| crystal | space group | case | functional | remark | strain-induced change in total energy [meV atom⁻¹] | average in-plane stress (tensile positive) [GPa] |
|---|---|---|---|---|---|---|
| ordered Sn0.5Ge0.5O2 | Pmn21, No. 31 | -3% biaxial strain parallel to (010), zero out-of-plane strain | rigid-ion Morse (force field) | - | 35.90 | -19.23 |
| Mn2LiO3 | C2/c, No. 15 | +3% biaxial strain parallel to (100), zero out-of-plane strain | MACE-MPA-0 (machine-learned potential) | not the ground state | 17.03 | 8.133 |